First-principles data

Calculations on a gallium dopant on a selenium site (site 1 of 2) in SeS$_2$ (selenium disulphide) [P1] (1 in 12) with PBEsol+D3(BJ) yield a total spin magnetic moment of the cell of 0.998 μB and a maximum local spin moment of 0.172 μB.
With PBEsol, we obtain for a niobium dopant on a zinc site in ZnSiO$_3$ (zinc metasilicate) [Ibam] (12.5% Nb) (remark: doubtful: the moment doesn't fit the electron count, so bands are partly filled on this k-mesh) a total spin magnetic moment of the cell of 2.882 μB and a maximum local spin moment of 1.368 μB.
Calculations on a neutral gold antisite on the iodine site (site 1 of 2) in RbAuI$_4$O$_{12}$ [C2] (36-atom cell) with r2SCAN+D3(BJ)-ATM yield a total spin magnetic moment of the cell of 2 μB and a maximum local spin moment of 0.795 μB.
With HSE06, we obtain for the neutral tellurium vacancy (next to 2 Cr, 1 In and 1 V) in InCr$_3$VTe$_8$ [R3m] (26-atom cell) a total spin magnetic moment of the cell of 20.24 μB and a maximum local spin moment of 3.513 μB.
Calculations on a hafnium dopant on a tungsten site in scheelite-type strontium tungsten oxide (12.5% Hf) with r2SCAN yield a total spin magnetic moment of the cell of 2 μB and a maximum local spin moment of 0.403 μB.
With BLYP, we obtain for an arsenic dopant on a tellurium site in CsNaHgTe$_2$ [C2/m] (1 in 12) a total spin magnetic moment of the cell of 1 μB and a maximum local spin moment of 0.333 μB.
With r2SCAN, we obtain for a neutral La vacancy in La6IrO12 [R-3] (38-atom cell) a total spin magnetic moment of the cell of 3 μB and a maximum local spin moment of 0.817 μB.
Calculations on a phosphorus dopant on a sulfur site (next to 6 Ca) in Ca$_2$MgS$_3$ [P$\bar{3}$m1] (1 in 12) with PBEsol (remark: doubtful: the moment doesn't fit the electron count, so bands are partly filled on this k-mesh) yield a total spin magnetic moment of the cell of 0.888 μB and a maximum local spin moment of 0.252 μB.
Calculations on Ga substituting for Cd in Mg3CdS4 [P-43m] (1 in 8) with TASK (remark: doubtful) yield a total spin magnetic moment of the cell of 0.997 μB.
Calculations on a manganese dopant on a silicon site in chalcopyrite magnesium silicon arsenide (1 in 8) with r2SCAN yield a total spin magnetic moment of the cell of 3 μB and a maximum local spin moment of 3.612 μB.
Calculations on the neutral aluminum vacancy (site 1 of 7) in Al$_7$P$_4$As$_3$ [Cm] (42-atom cell) with r2SCAN+D3(BJ)-ATM yield a total spin magnetic moment of the cell of 3 μB and a maximum local spin moment of 0.387 μB.
With r2SCAN, we obtain for a phosphorus dopant on an oxygen site (site 4 of 4) in Hf$_2$SnGeO$_8$ [Cmm2] (1 in 32) a total spin magnetic moment of the cell of 1 μB and a maximum local spin moment of 0.493 μB.
With LDA, we obtain for a neutral Zn vacancy (site 2 of 3) in MgZn3S3Te [Pm] (32-atom cell) (remark: doubtful) a total spin magnetic moment of the cell of 0.130 μB and a maximum local spin moment of 0.048 μB.
With vdW-DF-C09, we obtain for the neutral iodine vacancy in a sheet of Mg$_2$MnI$_6$ (36-atom cell) a total spin magnetic moment of the cell of 19 μB and a maximum local spin moment of 4.324 μB.
Calculations on a neutral Cl vacancy in ReOCl4 [I4] (30-atom cell) with optB86b-vdW yield a total spin magnetic moment of the cell of 6.002 μB and a maximum local spin moment of 1.193 μB.
With r2SCAN+rVV10, we obtain for a neutral Se vacancy in CrSeBr [P3m1] (27-atom cell) a total spin magnetic moment of the cell of 29 μB and a maximum local spin moment of 3.442 μB.
With rVV10, we obtain for the neutral tellurium vacancy (site 1 of 4) in TiMo$_2$Se$_2$Te$_4$ [P3m1] (36-atom cell) (remark: doubtful) a total spin magnetic moment of the cell of 0.249 μB and a maximum local spin moment of 0.104 μB.
With PBEsol, we obtain for Se substituting for Cl in Rb2LiLuCl6 [Fm-3m] (16.7% Se) a total spin magnetic moment of the cell of 1 μB and a maximum local spin moment of 0.565 μB.
Calculations on a neutral barium interstitial in BaVSnF$_6$ [P1] (27-atom cell) with r2SCAN yield a total spin magnetic moment of the cell of 7 μB and a maximum local spin moment of 2.464 μB.
With PBEsol+D3, we obtain for a neutral Li interstitial in AlBr4 [P-1] (30-atom cell) a total spin magnetic moment of the cell of 1 μB and a maximum local spin moment of 0.316 μB.
Calculations on a bismuth dopant on a selenium site (next to 1 Ca, 4 Mg and 1 Mn) in CaMg$_2$MnSe$_4$ [Fmmm] (1 in 16) with PBEsol+U yield a total spin magnetic moment of the cell of 1.001 μB and a maximum local spin moment of 4.547 μB.
Calculations on a manganese dopant on a silver site in RbKAg$_2$Te$_2$ [P$\bar{3}$m1] (1 in 8) with PBEsol (remark: doubtful: the moment doesn't fit the electron count, so bands are partly filled on this k-mesh) yield a total spin magnetic moment of the cell of 4.245 μB and a maximum local spin moment of 3.849 μB.
Calculations on a selenium dopant on an arsenic site in K$_4$Na$_2$AsBi [P$\bar{6}$m2] (1 in 4) with LDA (remark: doubtful) yield a total spin magnetic moment of the cell of 0.001 μB and a maximum local spin moment of 0.000 μB.
With r2SCAN, we obtain for a zirconium dopant on a gadolinium site in pyrochlore gadolinium titanate (1 in 8) a total spin magnetic moment of the cell of 50 μB and a maximum local spin moment of 6.913 μB.